Computed values

A neutral tellurium-on-arsenic antisite defect (TeAs) (site 2 of 2) in La6BiAs3Te2 (P-1) (36-atom host supercell, chemical potentials taken from the elemental phases) was studied in MACE-MPA-0 (machine-learned potential), where its E_form equals 0.05 eV.